{"formula": "rhombohedral ordered Mg0.5Zn0.5O", "sg": "#166", "xc": "PBE+D3", "remark": "doubtful: it includes the strain energy of another functional's geometry", "ΔEf [eV/atom]": -2.04}
{"formula": "Ga5Sb4Bi", "sg": "R3m", "xc": "SevenNet-l3i5 (machine-learned potential)", "C44 [GPa]": 14.78, "polycrystalline Poisson's ratio ν (Hill average)": 0.228, "aggregate compressional wave velocity VP [km/s]": 2.812, "vt (polycrystal) [km/s]": 1.669, "Debye temperature from elastic constants [K]": 176.4}
{"formula": "monoclinic ordered Ge0.375Si0.625", "sg": "#8", "xc": "AM05", "calculated band gap [eV]": 0.56}
{"formula": "hexagonal TaSiC2", "sg": "#186", "case": "(11-20) face, thickness t = 6.4 Å", "xc": "RPBE", "density of states N(E) averaged over approximately EF ± 0.2 eV [states/eV per atom]": 0.248}
{"formula": "orthorhombic Zr2TiN3", "sg": "#71", "xc": "PBEsol", "a [Å]": 3.146, "b-axis length [Å]": 4.462, "lattice parameter c [Å]": 9.428}
{"formula": "orthorhombic ordered Hf0.75Ti0.25O2", "sg": "#71", "xc": "PBE", "calculated band gap [eV]": 2.46}
{"formula": "orthorhombic MoW2O9", "sg": "#65", "xc": "PBEsol", "volumetric mass density [g/cc]": 5.628, "mean nearest-neighbour distance [Å]": 1.898, "a [Å]": 7.391, "b-axis length [Å]": 12.78, "lattice parameter c [Å]": 3.796, "average distance from W to its 6 nearest neighbors [Å]": 1.901}
{"formula": "tetragonal GaPO4", "sg": "#82", "case": "(1 0 0) face, thickness t = 10.0 Å", "xc": "LDA", "electron affinity [eV]": 5.70}